Task: estimate the r²SCAN result for the Σ5 (310)[001] symmetric tilt coincidence-site-lattice boundary in CsCl-type IrAl with Ti occupying the Ir site (solute swapped for an Ir atom 1.3 Å from the plane of the boundary, one per 0.85 nm² of boundary area) (remark: not checked against measurements).
Answer: segregation energy from a substitutional site in bulk IrAl (negative if bound) -0.98 eV